Calculated properties

compound & symmetry & functional & result \\
\hline
NdAsO4 & P21/c & r²SCAN & elastic constant (C11) 223 GPa; elastic constant (C12) 55.6 GPa; elastic constant (C13) 72.0 GPa; elastic constant (C22) 211 GPa; elastic constant (C23) 78.8 GPa; elastic constant (C33) 195 GPa \\
Mn2IrTe6 & P-31m & r²SCAN+rVV10 & states at Fermi level with spin-orbit coupling 0.25 per eV per atom \\